DFT results

PBEsol on HSE06 geometries run on wurtzite GaN (space group P63mc), Au replacing Ga (Au_{Ga}), charge 0, spin 1, about Cs symmetry, nucleus: Ga with 4 N at 1.93 to 1.95 Å, 3.34 Å from the atom with the most spin (remark: the ground state is unsure) finished: ⁶⁹Ga nuclear quadrupole coupling eQV_zz/h = 6.34 MHz, net unpaired spin inside the atomic Voronoi polyhedron = 0.004 electrons